| compound | space group | system | functional | result |
|---|---|---|---|---|
| Pd3AuTe8 | #12 | - | DFT-PBEsol | mean density of states in a window of roughly ±0.4 eV centred on EF 0.499 states/eV per atom |
| TaSi4C5 | #156 | Bi atom occupying a Ta lattice site, site fraction 1/4 | WC | mean density of states in a window of roughly ±0.4 eV centred on EF 0.184 states/eV per atom |
| Nb4N5 | I4/m | Na substituting for Nb, 6.25% Na | DFT (r2SCAN) | mean density of states in a window of roughly ±0.4 eV centred on EF 0.183 states/eV per atom |
| Ti3C2As | P63/mmc | F substituting for C, 1 in 16 | r²SCAN+D3(BJ) | mean density of states in a window of roughly ±0.4 eV centred on EF 0.403 states/eV per atom |
| MnFe2Ge3 | #65 | In atom occupying a Ge lattice site (site 2 of 2), site fraction 1/18 | DFT (LDA) | mean density of states in a window of roughly ±0.4 eV centred on EF 0.712 states/eV per atom; near-EF spin polarization -29.46 %; net magnetic moment of the simulation cell (spin only) 31.38 Bohr magnetons; largest local spin magnetic moment μ_spin 2.382 Bohr magnetons |
| HfTaSeTeS2 | #6 | - | rVV10 | mean density of states in a window of roughly ±0.4 eV centred on EF 0.446 states/eV per atom; excess enthalpy over a mechanical mixture of Pm HfTaSeTe3 and Pm HfTaSeS3 19.34 meV atom⁻¹ |
| Pd3NiGe4 | #6 | Sn atom occupying a Ge lattice site (next to 2 Ge, 2 Ni and 4 Pd), site fraction 1/16 | DFT (r2SCAN) | mean density of states in a window of roughly ±0.4 eV centred on EF 0.287 states/eV per atom |
| ScPdGe | P31m | - | OFR2 | mean density of states in a window of roughly ±0.4 eV centred on EF 0.535 states/eV per atom |